Calculated properties

Ag3Zr (3 0 1) (space group I4/mmm, #139)
functional: r²SCAN
surface energy: 1.38 J/m²

TaZrMgLiN4 (1 1 0) (space group C2, #5)
functional: r²SCAN
surface energy: 1.24 J/m²

Pd3As4P2 (space group Pca2_1, #29)
functional: r²SCAN
shear modulus: 54 GPa
Young's modulus: 140 GPa

CuY2LiSe4 (0 0 1) (space group Pmc2_1, #26)
functional: r²SCAN
surface energy: 0.52 J/m²

V2CN (space group R-3m, #166)
functional: r²SCAN
formation energy: -0.87 eV per atom

V3TaSe8 (space group P-6m2, #187)
functional: r2SCAN+rVV10
density: 6.37 g/cm³
energy above competing phases: 29 meV/atom
cohesive energy: 4.60 eV/atom
states at Fermi level: 0.15 per eV per atom

In3CdMgCu3Si4S16 (space group Pc, #7)
functional: HSE06
calculated band gap with spin-orbit coupling: 2.74 eV

Ba2TaP3 (space group Pnma)
functional: r²SCAN
formation energy: -1.14 eV per atom

Co2SiP (0 1 1) (space group P2_1/c, #14), nonmagnetic calculation
functional: r²SCAN
work function: 5.03 eV

CaZn4Se5 (space group P213)
functional: r2SCAN+rVV10
formation energy: -1.04 eV per atom

W3VC2 (space group Pc, #7)
functional: r²SCAN
bulk modulus: 331 GPa

Ti2Hf5RbN8 (space group P-6m2, #187)
functional: r²SCAN
density: 10.17 g/cm³
cohesive energy: 6.72 eV/atom
states at Fermi level: 0.186 per eV per atom

MnSrGe (space group P4/nmm, #129)
functional: r2SCAN+rVV10
net magnetic moment: 1.39 μB per atom

W3Ga (space group P4/nmm)
functional: r²SCAN
formation energy: 0.07 eV per atom

ZnHg2Te3 (space group Cc, #9)
functional: HSE06+D3
calculated band gap: 0.77 eV

ScCsTe4 (space group C2/c, #15)
functional: r2SCAN+rVV10
formation energy: -0.89 eV per atom